DFT results

Within PET-OMat-S (machine-learned potential), HfMoSi (space group P-62m) (remark: without LO-TO splitting) is found to have an ω_max(Γ) of 404 cm-1.